Simulation summary

1. amorphous SiO₂ with 4.1×10¹⁴ OH/cm², reaction O-H* + HfCpCl3 → O-HfCl3* + CpH (HfCpCl3 = trichloro(cyclopentadienyl)hafnium) at a full inhibitor layer of acetic acid (bound by AcOH + OH* → C2H3O2* + H2O; 3.4 per nm²), less one molecule per cell,, 1.45 nm² surface unit cell, gas-phase pressure of 10 Pa: transition-state theory on rev-vdW-DF2//r2SCAN+rVV10 (remark: not checked against measurements; one patch of a glass that a learned potential made; the slab has a lower form; with estimated vibrations) log10 of the rate constant of the reaction from the adsorbed state in s⁻¹ (250 °C) -1.7